Simulation summary

amorphous LaAlO3, interstitial Au / HSE06 (remark: this method missed its lab check; a learned potential made the glass) / SD of vertical charge transition level from E$_{VBM}$ across defect sites (q: +2 → +1) 0.33 eV / SD of vertical charge transition level from E$_{VBM}$ across defect sites (q: 0 → +1) 0.22 eV / SD of vertical charge transition level from E$_{VBM}$ across defect sites (q: 0 → -1) 0.16 eV / SD of vertical charge transition level from E$_{VBM}$ across defect sites (q: -1 → 0) 0.21 eV
a-Zr–O (33.3 at.% Zr and 66.7 at.% O), Co interstitial / HSE06 (remark: this method missed its lab check; a learned potential made the glass) / SD of vertical charge transition level from E$_{VBM}$ across defect sites (q: +4 → +3) 0.43 eV